DFT results

Calculations on aqueous [GeF2(OH)2(H2O)2] (oct, singlet) → [GeF2(OH)2(H2O)] (TBP, singlet) conversion (water in the balanced reaction taken as liquid) with LC-ωPBE-D3(BJ)/SMD//B3LYP-D4 with no outer waters (remark: not checked against measurements) yield a standard Gibbs energy change at 25 °C of -22.3 kJ mol⁻¹.
With LC-ωPBE-D3(BJ)/SMD//B3LYP-D4 with no outer waters, we obtain for the aqueous conversion of C2H5O7P2³⁻ (singlet, closed by a hydrogen bond from an acidic OH to another of its oxygens, protonated at alcohol O and phosphoryl O) to C2H5O7P2³⁻ (singlet, protonated at alcohol O and phosphoryl O) (ligand, in any protonation state: 1-hydroxyethane-1,1-diphosphonate) (remark: not checked against measurements) a standard Gibbs energy change at 25 °C of 21.1 kJ mol⁻¹.
Calculations on the aqueous conversion of [B(C3H3O4)(OH)2(H2O)] (tetrahedral, singlet, ligand bound by 1 carboxyl O, protonated at carboxyl O) to [B(C3H3O4)(OH)2] (trigonal planar, singlet, ligand bound by 1 carboxyl O, protonated at carboxyl O) (balanced by liquid water; ligand, in any protonation state: malonate) with LC-ωPBE-D3(BJ)/SMD//B3LYP-D4 with no outer waters (remark: not checked against measurements) yield a standard Gibbs energy change at 25 °C of -13.1 kJ mol⁻¹.
With ωB97M-V/SMD//B3LYP-D4 with no outer waters, we obtain for the aqueous conversion of [Cu(C2F3O2)(H2O)5]⁺ (octahedral, doublet, ligand bound by 1 carboxyl O) to [Cu(C2F3O2)(H2O)4]⁺ (square pyramidal, doublet, ligand bound by 1 carboxyl O) (balanced by liquid water; ligand, in any protonation state: trifluoroacetate) (remark: not checked against measurements) a standard Gibbs energy change at 25 °C of 1.7 kJ mol⁻¹.
With ωB97M-V/SMD//B3LYP-D4 with 12 explicit outer waters and a learned potential's vibrations, we obtain for the aqueous conversion of [WO(OH)4(H2O)]⁻ (octahedral, doublet) to [WO(OH)4]⁻ (square pyramidal, doublet) (water in the balanced reaction taken as liquid) (remark: not checked against measurements; unsure by about 10 kJ/mol) a standard Gibbs energy change at 25 °C of 5.0 kJ mol⁻¹.
With PBE0-D3(BJ)/SMD//B3LYP-D4 with no outer waters, we obtain for the aqueous conversion of [Co(C4H4O5)(H2O)3] (octahedral, quartet, ligand bound by 1 alcohol OH and 2 carboxyl O, protonated at coordinated alcohol O) to [Co(C4H4O5)(H2O)5] (octahedral, quartet, ligand bound by 1 carboxyl O, protonated at alcohol O) (balanced by liquid water; ligand, in any protonation state: L-malate) (remark: not checked against measurements) a standard Gibbs energy change at 25 °C of 10.1 kJ mol⁻¹.
With ωB97M-V/SMD//B3LYP-D4 with no outer waters, we obtain for the aqueous conversion of [Ni(C6H6O7)(H2O)3] (octahedral, triplet, ligand bound by 1 alcohol OH and 2 carboxyl O, protonated at carboxyl O and coordinated alcohol O) to [Ni(C6H6O7)(H2O)5] (octahedral, triplet, ligand bound by 1 carboxyl O, protonated at alcohol O and carboxyl O) (balanced by liquid water; ligand, in any protonation state: citrate) (remark: not checked against measurements) a standard Gibbs energy change at 25 °C of 28.8 kJ mol⁻¹.
With r2SCAN-D4/SMD//B3LYP-D4 with no outer waters, we obtain for the aqueous conversion of [WF6]⁻ (octahedral, doublet) to [WF6(H2O)]⁻ (pentagonal bipyramidal, doublet) (water in the balanced reaction taken as liquid) (remark: not checked against measurements) a standard Gibbs energy change at 25 °C of 30.0 kJ mol⁻¹.